First-principles data

An O atom (neighbours Ga at 1.79 Å (which has 4 O), Zn at 1.93 Å (4 O), Zn at 1.94 Å (4 O)) in InGaZnO₄ (amorphous) (pristine, quenched model 8, 1 eV broadening, energies calibrated against the measured ZnO peak) was studied in r2SCAN with a full core hole (remark: such values missed their lab check; a learned potential made the glass), where its O K-edge absorption threshold (taken at a cross-section of 0.25 Mb) equals 532.27 eV, its intensity-weighted mean energy of the O K-edge absorption (528–548 eV) equals 538.60 eV, its O K-edge XAS peak position (1st of 2 peaks) equals 537.6 eV and its hν at the 2nd of 2 O K-edge absorption maxima equals 545.7 eV.